{"compound": "TaMoN2", "space_group": "P3m1", "method": "PET-OMAD-S (machine-learned potential)", "volume [Å³/atom]": 10.2}
{"compound": "Cd2SSe", "system": "sheet", "method": "PBE0@PBE", "remark": "doubtful", "ionization energy [eV]": 5.74}
{"compound": "zinc manganese telluride ZnMn2Te4", "space_group": "Fd-3m, no. 227", "system": "-0.75% biaxial strain in the (111) plane", "method": "CHGNet 0.3.0 (machine-learned potential)", "volume [Å³/atom]": 27.7}
{"compound": "β-Si3N4", "space_group": "P63/m", "system": "+3% uniaxial strain along [11-20]", "method": "GFN1-xTB (tight binding)", "energy relative to the unstrained cell [meV/atom]": 7.397, "uniaxial stress, positive in tension [GPa]": 7.089}
{"compound": "LaB12Pb", "space_group": "P4/mmm, no. 123", "method": "MACE-MPA-0 (machine-learned potential)", "shear modulus (Hill average) [GPa]": 91.86, "Young's modulus (Hill average) [GPa]": 236.2, "elastic constant C11 [GPa]": 372.1, "elastic constant C12 [GPa]": 89.42, "elastic constant C13 [GPa]": 87.86, "elastic constant C33 [GPa]": 380.4}
{"compound": "Mn2Fe2CoNi3 intermetallic", "space_group": "P4mm, no. 99", "method": "PET-OMat-S (machine-learned potential)", "remark": "without LO-TO splitting", "top optical phonon [cm-1]": 274}
{"compound": "ordered Hf0.5Zr0.5SSe", "space_group": "Pm, no. 6", "method": "PBE+D3(BJ)", "remark": "without LO-TO splitting", "top optical phonon [cm-1]": 306}
{"compound": "MnCoNiPb intermetallic", "space_group": "F-43m, no. 216", "method": "rVV10", "energy of formation [eV/atom]": 0.27}
{"compound": "ordered Ge0.75Si0.25O2", "space_group": "R-3, no. 148", "system": "+2.4% biaxial strain in the (0001) plane", "method": "rigid-ion Morse (force field)", "energy relative to the unstrained cell [meV/atom]": 15.00, "mean in-plane stress, positive in tension [GPa]": 11.09}
{"compound": "B5AlN6", "space_group": "R3, no. 146", "system": "+2% uniaxial strain along [0001]", "method": "GFN1-xTB (tight binding)", "theoretical smallest direct gap [eV]": 5.104}
{"compound": "SiGe", "space_group": "R3", "method": "DFT (PBE)", "lattice constant a [Å]": 9.723, "lattice constant c [Å]": 5.795, "density [g/cm³]": 4.230, "mean distance to the nearest neighbour [Å]": 2.434, "shortest distance from Si to another atom [Å]": 2.426}
{"compound": "silver magnesium gallium germanide AgMgGa2Ge2", "space_group": "P3m1, no. 156", "method": "DFT (PBEsol)", "remark": "doubtful: the k-mesh, or the interpolation on it, may be too coarse", "density [g/cm³]": 6.115, "mean distance to the nearest neighbour [Å]": 2.694, "lattice constant a [Å]": 4.352, "lattice constant c [Å]": 6.903, "mean distance from the Ag site to its 14 nearest neighbours [Å]": 3.107}